| Formula | Space group | Case | Functional | Result |
|---|---|---|---|---|
| As3MnS6Tl | P31c | temp. 300 K | DFT-r2SCAN | lattice thermal conductivity (a) 0.27 W/(m K); lattice thermal conductivity (b) 0.27 W/(m K); lattice thermal conductivity (c) 2.0 W/(m K) |
| Ba2P2S6 | P21/c | at 600 K | r²SCAN+rVV10 | lattice thermal conductivity (a) 0.75 W/(m K); lattice thermal conductivity (b) 0.61 W/(m K); lattice thermal conductivity (c) 0.97 W/(m K) |
| Ni2O7PV | Cm | temp. 600 K | r²SCAN+U | lattice thermal conductivity 2.0 W/(m K); isotopically pure lattice thermal conductivity 2.0 W/(m K); lattice thermal conductivity in 100 nm grains 1.8 W/(m K); lattice thermal diffusivity 0.61 mm²/s; isochoric heat capacity 3.32 MJ/(m³ K); heat capacity weighted anharmonic linewidth percent of frequency 7.0 |
| CoCs2O4Si | Cmc21 | temp. 300 K | r²SCAN+U | lattice thermal conductivity (a) 1.9 W/(m K); lattice thermal conductivity (b) 0.71 W/(m K); lattice thermal conductivity (c) 1.2 W/(m K) |
| CoO4P | Pnma | temp. 600 K | r²SCAN+U | lattice thermal conductivity (a) 3.6 W/(m K); lattice thermal conductivity (b) 3.1 W/(m K); lattice thermal conductivity (c) 3.6 W/(m K) |
| YCu2O4 | C2/c | at 600 K | DFT-r2SCAN | lattice thermal conductivity 8.5 W/(m K); isotopically pure lattice thermal conductivity 8.5 W/(m K); lattice thermal conductivity in 100 nm grains 6.0 W/(m K); lattice thermal diffusivity 2.4 mm²/s; isochoric heat capacity 3.56 MJ/(m³ K); heat capacity weighted anharmonic linewidth percent of frequency 2.1 |
| β-GaS | P63/mmc | temp. 600 K | r²SCAN+rVV10 | lattice thermal conductivity (a) 17 W/(m K); lattice thermal conductivity (b) 17 W/(m K); lattice thermal conductivity (c) 1.1 W/(m K) |
| B24CMg2 | P-4n2 | temp. 600 K | DFT-r2SCAN | lattice thermal conductivity (a) 4.9 W/(m K); lattice thermal conductivity (b) 4.9 W/(m K); lattice thermal conductivity (c) 8.2 W/(m K) |
| Cr3GaSe8Ti | R3m | temp. 300 K | DFT-r2SCAN | lattice thermal conductivity 8.2 W/(m K); isotopically pure lattice thermal conductivity 8.4 W/(m K); lattice thermal conductivity in 100 nm grains 3.7 W/(m K); lattice thermal diffusivity 4.7 mm²/s; isochoric heat capacity 1.77 MJ/(m³ K); heat capacity weighted anharmonic linewidth percent of frequency 0.66 |
| S4SeSr5 | C2/m | temp. 300 K | r²SCAN+rVV10 | lattice thermal conductivity (a) 7.4 W/(m K); lattice thermal conductivity (b) 8.8 W/(m K); lattice thermal conductivity (c) 7.7 W/(m K) |
| Na2CuF4 | P21/c | at 300 K | DFT-r2SCAN | lattice thermal conductivity (a) 2.5 W/(m K); lattice thermal conductivity (b) 2.1 W/(m K); lattice thermal conductivity (c) 2.1 W/(m K) |
| BiCa2O6Y | R3 | temp. 600 K | DFT-r2SCAN | lattice thermal conductivity 3.8 W/(m K); isotopically pure lattice thermal conductivity 3.8 W/(m K); lattice thermal conductivity in 100 nm grains 2.8 W/(m K); lattice thermal diffusivity 1.4 mm²/s; isochoric heat capacity 2.75 MJ/(m³ K); heat capacity weighted anharmonic linewidth percent of frequency 4.3 |